At the r²SCAN level, hexagonal Nb2PdAl3(10-10) surface (#194) (9.0 Å thick layer) shows an E_surf of 2.2 J/m^2.
At the PBEsol level, the (10-10) surface of LaPdSn (P-62m) (19.7 Å film) shows an E_surf of 1.2 J/m^2.